First-principles data

formula  symmetry  theory  average Bader volume per Ag atom [Å^3]  average Bader volume per Ga atom [Å^3]  average Bader volume per Al atom [Å^3]
AgGa6Al  P-1  DFT (r2SCAN)  20.3  19.5  11.9